DFT results

With DFT-r2SCAN, we obtain for cubic trihafnium tetranitride a shear modulus G of 117 GPa and a modulus of elasticity in tension of 297 GPa.
Calculations on CrB-type nickel monoboride with DFT-r2SCAN yield a shear modulus G of 121 GPa and a modulus of elasticity in tension of 317 GPa.
With DFT-r2SCAN, we obtain for Bi₇Zn₁₆GaV₈O₄₈ [P1] a shear modulus G of 32 GPa and a modulus of elasticity in tension of 85 GPa.
With r²SCAN+rVV10, we obtain for Nd2MgSnO6 [P21/c] a shear modulus G of 81 GPa and a modulus of elasticity in tension of 209 GPa.
With DFT-r2SCAN, we obtain for La₂Be₂GeO₇ [P4̄2₁m] a shear modulus G of 75 GPa and a modulus of elasticity in tension of 194 GPa.
With DFT-r2SCAN, we obtain for PuSn₂ [I4₁/amd] a shear modulus G of 29 GPa and a modulus of elasticity in tension of 75 GPa.
Calculations on Tm₃Pd₄Ge₄ [Immm] with DFT-r2SCAN yield a shear modulus G of 65 GPa and a modulus of elasticity in tension of 167 GPa.
With DFT-r2SCAN, we obtain for CdGa2S4 [C2/m] a shear modulus G of 16.5 GPa and a modulus of elasticity in tension of 41.6 GPa.
With DFT-r2SCAN, we obtain for NaSrAu₂In₂ [Pmn2₁] a shear modulus G of 18 GPa and a modulus of elasticity in tension of 49 GPa.
With DFT-r2SCAN, we obtain for Ba5MgIr4O18 [P1] a shear modulus G of 24 GPa and a modulus of elasticity in tension of 59 GPa.
With DFT-r2SCAN, we obtain for Na₂TiTeO₆ [R3] a shear modulus G of 44 GPa and a modulus of elasticity in tension of 112 GPa.
Calculations on Y₃N₂ [R3̄m] with DFT-r2SCAN yield a shear modulus G of 49 GPa and a modulus of elasticity in tension of 126 GPa.
Calculations on NiZnBi [F4̄3m] with DFT-r2SCAN yield a shear modulus G of 34 GPa and a modulus of elasticity in tension of 91 GPa.
With DFT-r2SCAN, we obtain for SrSCl [Immm] a shear modulus G of 14 GPa and a modulus of elasticity in tension of 37 GPa.
With r²SCAN+rVV10, we obtain for ZrTeSe [P2₁/m] a shear modulus G of 20 GPa and a modulus of elasticity in tension of 48 GPa.
Calculations on CuZn2GaTe4 [I-4] with r²SCAN+rVV10 yield a shear modulus G of 27 GPa and a modulus of elasticity in tension of 69 GPa.